cyclo-CCHCHCHCHCH_ads at the N/Ti-terminated TiN(100) surface
functional: rev-vdW-DF2
net charge of the adsorbed species by Bader analysis: -0.59 e
adsorption-induced work function change at a coverage of one adsorbate per 1.07 nm²: 0.57 eV
highest harmonic vibrational frequency of the adsorbate: 3090 1/cm

second transition state in the aqueous oxidation of the Si-H bond of Si(GeH3)(SiH3)(OH)-H (a cluster model of SiGe) by peracetic acid, 3 further explicit waters, etchant at 1 mol/L, multistep oxidation; at this point: 2 H transfers
functional: B3LYP-D4/C-PCM
Si(central)–H(leaving) bond length: 1.489 angstrom
magnitude of the imaginary wavenumber: 527 1/cm

amorphous Al₂O₃ with 7.2 F/nm², reaction Al(hfac)* + 2 F* → Al vacancy + AlF2(hfac)(g) at a top Al atom (originally bonded to 2 O and 2 F), 1.11 nm² cell
functional: ωB97M-V//r2SCAN+rVV10
remark: not checked against measurements; one patch of a glass that a learned potential made; the surface is metastable, as it has a lower form
energy to desorb the etch product: 2.89 eV

Ga₂O₃ in the amorphous phase, O vacancy (charge +1; the missing O was bonded to 4 Ga; nearest metals Ga at 1.7 Å, Ga at 2.1 Å, Ga at 2.2 Å, Ga at 2.3 Å and Ga at 3.3 Å)
functional: HSE
remark: not checked against measurements; a learned potential made the glass
E_q − ½(E_(q−1) + E_(q+1)) (> 0: charge state q never stable): 0.91 eV

gas-phase ion-pair formation e⁻ + iPrNH2 → NHiPr⁺ (rearranged) + H⁻ + e⁻, parent molecule: isopropylamine
functional: B2GP-PLYP-D3(BJ)//ωB97X-D3(BJ)
remark: not checked against measurements
minimum energy thermochemically required for the reaction at 0 K: 8.45 eV

aluminum (Al) (Fm3̄m), freestanding 0.69-nm-thick (111)-oriented thin film, 3 atomic layers, with 7.3 H atoms/nm² adsorbed in an ordered layer on the top face, 300 K, current along [1-21]
functional: RPBE on rescaled r2SCAN geometries
remark: not checked against measurements
ballistic conductance divided by width (G_b/W): 7.80 G₀/nm
Sharvin conductance per unit area: 0.859 ×10¹⁵ S/m²
ballistic conductance per unit area relative to bulk: 0.580
electrical conductivity normalized to the bulk value for the same constant relaxation time: 0.363
ballistic conductance relative to the clean film along the same crystal direction: 0.717

amorphous In-Ga oxide (In:Ga = 1:1), nearest metal to an H on metal at an O vacancy holding one H (charge +1)
functional: r2SCAN ΔSCF
remark: not checked against measurements; a learned potential made the glass; without the cell's charged background, about 0.2 eV higher per unit of positive charge; some sites include a lasting rearrangement of the glass
In 3d binding energy minus its mean value in the defect-free film (minimum over 4 In sites): -0.15 eV
In 3d core-level binding energy shift relative to the In average in the defect-free film (maximum over 4 sites where the atom is In): 0.31 eV

water-solvated [VCl(OH)₂(H₂O)₃] complex, octahedral, triplet
functional: ωB97M-V/SMD//B3LYP-D4 with no outer waters
highest occupied molecular orbital (HOMO) energy: -8.832 eV
energy of the lowest unoccupied molecular orbital (which may be diffuse): 0.541 eV
continuum solvation free energy ΔG_solv: -175.4 kJ/mol
net dipole moment: 12.39 D